rutile germania(100) slab [P4$_{2}$/mnm], 11.1 Å film; LAK; conduction band minimum below the vacuum level: 5.82 eV